First-principles data

| formula | space group | system | method | remark | net magnetization [Bohr magnetons per atom] |
|---|---|---|---|---|---|
| Heusler-type Mn3Si | - | - | DFT (r2SCAN) | doubtful: the cells may be in different spin or electronic states, so their differences needn't come from the stated change | 0.7 |
| Co4Pt5Zn(110) surface | P4/mmm, no. 123 | d_slab = 3.8 Å | WC | - | 1.0 |
| Cs4RhO4 | C2/m, no. 12 | - | M06-SX | - | 0.3 |
| orthorhombic YFeO3 | Pnma | (100) surface, 8.3 Å film | hybrid DFT (HSE06) | doubtful: the run may have ended in a false, metastable or unconverged electronic or spin state | 0.9 |
| NaLiMgCoF6 | R3, no. 146 | - | rVV10+U | - | 0.3 |
| MnCo3Al2(101) surface | P4/mmm, no. 123 | d_slab = 5.4 Å | hybrid DFT (HSE06) | - | 1.4 |
| Co3Cu4(110) surface | Imm2, no. 44 | d_slab = 10.1 Å | DFT-PBEsol | - | 0.7 |
| Ru3Co3Ni2Al4(100) surface | P2/m, no. 10 | d_slab = 18.2 Å | hybrid DFT (HSE06) | - | 0.5 |
| CrCoGe | Cmcm | - | DFT-PBEsol | - | 0.7 |
| Co5NiB2 | C2, no. 5 | - | HISS | - | 1.1 |
| NaFeH3(11-20) surface | P6_3/mmc, no. 194 | d_slab = 7.5 Å | DFT-PBEsol | - | 0.3 |
| α-Gd2S3 | - | - | TM | - | 2.8 |
| U2Ni3Al | P63/mmc | (10-10) surface, 4.5 Å film | DFT (LDA) | - | 0.6 |
| Cu2BiO4 | I4_1/a, no. 88 | - | DFT-PBEsol | - | 0.0 |
| Pd3Ni | P63/mmc | (0001) surface, 4.4 Å film | DFT (r2SCAN) | - | 0.5 |
| ZrAu2 | - | (100) film, about 7 Å thick, with Cu for the outermost Au | DFT (r2SCAN) | - | 0.2 |